Formula & Symmetry & System & Theory & Lowest optical-branch frequency at the BZ center (negative for an imaginary mode) [cm⁻¹] \\
\hline
ScRhPt2 & P4/mmm & +2% uniaxial strain along [100] & hybrid DFT (HSE06) & 119.5 \\
NbIrCuAl & F-43m & - & hybrid DFT (HSE06) & 107.3 \\